First-principles data

Crystal  Symmetry  Method  Result
La2RhSe  R-3m  DFT (PBEsol)  elastic constant C13 56.17 GPa; elastic constant C33 117.4 GPa; elastic constant C44 34.03 GPa; Poisson's ratio (Hill average) 0.319; longitudinal speed of sound in a polycrystal 3.978 km/s; transverse speed of sound in a polycrystal 2.052 km/s
ordered ZnSe0.5Te0.5  I-42d  DFT (PBEsol)  elastic constant C13 46.02 GPa; elastic constant C33 79.15 GPa; elastic constant C44 35.91 GPa; Poisson's ratio (Hill average) 0.300; longitudinal speed of sound in a polycrystal 4.055 km/s; transverse speed of sound in a polycrystal 2.167 km/s
Fe2MnNi3  P4/mmm  DFT (PBEsol)  elastic constant C13 163.8 GPa; elastic constant C33 356.6 GPa; elastic constant C44 155.0 GPa; largest spin moment on one atom 2.515 μB; Poisson's ratio (Hill average) 0.276
Hf3TiS8  R-3m  rVV10  elastic constant C13 12.09 GPa; elastic constant C33 40.06 GPa; elastic constant C44 3.47 GPa; Poisson's ratio (Hill average) 0.295